DFT results

[r2SCAN+SOC] Pt2NiGa (P4/mmm): computed band gap = 0.0 eV
[PBEsol+DMFT] HfVCr2N2 (Amm2): long-time d-shell moment in the paramagnet (maximum over sites) = 0.776 μ_B, maximum equal-time d-shell moment = 2.117 μ_B, quasiparticle mass renormalization = 1.715
[DFT (LDA)] Ru₄Cu (I4/m, #87), sheared by +3.6% between the [100] and [001] axes: DOS within ~0.2 eV of E_F = 1.254 states/eV per atom
[DFT-r2SCAN] Y2CuAgSe4 (Pm), +1.2% biaxial strain in the (001) plane: directional harmonic mean hole mass ⟨1/m_h*⟩⁻¹ = 0.544 m_0, ΔE vs. the undeformed cell = 2.167 meV/atom, mean biaxial stress (tension positive) = 1.223 GPa
[DFT-r2SCAN] Ca₂In (Cmcm, #63), under 3 GPa pressure: computed band gap = 0.0 eV
[HISS] CoCuAuNi₂ (P4mm, #99), (001) biaxial strain, ε = -1.6%: computed band gap = 0.0 eV
[PET-OMat-S (machine-learned potential)] Ti2WGa2 (P4/mbm): ΔH_f = -0.3 eV per atom
[PET-OMat-S (machine-learned potential)] TmMn2Sn2 (I4/mmm): ΔH_f = -0.1 eV per atom